Simulation summary

otherwise clean Ge(001) surface in its 2×1 reconstruction under +1.5% in-plane strain, reaction Cl* + H* → HCl(g) (recombinative desorption) at the two atoms of one dimer (Ge-Cl and Ge-H), 2.64 nm² cell | r2SCAN+rVV10 | transition-state interatomic distance of the Cl–H bond made in the reaction: 1.38 Å | transition-state interatomic distance of the Ge–H bond broken in the reaction: 2.15 Å | transition-state interatomic distance of the Ge–Cl bond broken in the reaction: 2.69 Å | lower bound on the TS imaginary frequency: 41 cm^-1
H-covered GaN(0001)-2×2 with N adatoms, reaction GaCl3(g) + H* → GaCl2* + HCl(g) (exchange with a surface group; the molecule's Cl atom bonds to the surface group's H atom, and the rest of the molecule stays on the surface) at a surface N adatom, 1.05 nm² cell | r2SCAN+rVV10 (remark: the saddle may be that of another motion) | transition-state interatomic distance of the Cl–H bond made in the reaction: 1.31 Å | transition-state interatomic distance of the N–H bond broken in the reaction: 2.56 Å | transition-state interatomic distance of the Ga–Cl bond broken in the reaction: 3.61 Å | lower bound on the TS imaginary frequency: 153 cm^-1
Si(001)-2×1 with H termination outside the reaction site and one C substituted for the first atom's dimer partner, reaction Cl* + H* → HCl(g) (recombinative desorption) at neighbouring atoms of two dimers in one row (Si-Cl and Si-H), 2.36 nm² cell | r2SCAN+rVV10 (remark: the saddle may be that of another motion) | transition-state interatomic distance of the Cl–H bond made in the reaction: 1.28 Å | transition-state interatomic distance of the Si–H bond broken in the reaction: 4.88 Å | transition-state interatomic distance of the Si–Cl bond broken in the reaction: 2.88 Å | lower bound on the TS imaginary frequency: 124 cm^-1
bare Al(111), etch step HCl(g) → Cl (on 1 Al) + H (on 3 Al) (HCl breaking its H-Cl bond), 1.10 nm² cell | r2SCAN+rVV10 | chlorine-hydrogen distance in the transition-state geometry, for the bond that breaks: 1.51 Å | lower bound on the magnitude of the transition-state imaginary frequency: 667 cm^-1
otherwise H-saturated Ge(001)(2×1), reaction Cl* + H* → HCl(g) (recombinative desorption) at the two atoms of one dimer (Ge-Cl and Sn-H), 2.56 nm² cell | r2SCAN+rVV10 | transition-state interatomic distance of the Cl–H bond made in the reaction: 1.52 Å | transition-state interatomic distance of the Sn–H bond broken in the reaction: 2.11 Å | transition-state interatomic distance of the Ge–Cl bond broken in the reaction: 2.52 Å | lower bound on the TS imaginary frequency: 509 cm^-1